When a fluorine-for-oxygen substitution in Si<sub>2</sub>N<sub>2</sub>O (disilicon dinitride oxide) [Cmc2<sub>1</sub>] (global-minimum configuration found for each charge state) is calculated with DFT-r2SCAN (remark: not checked against measurements), the transition level above valence band (+1/-1) is 3.18 eV, the pressure coefficient of the transition level's height above the valence band (+1/-1) is -4 meV/GPa and the pressure coefficient of the transition level's depth below the conduction band (+1/-1) is 71 meV/GPa.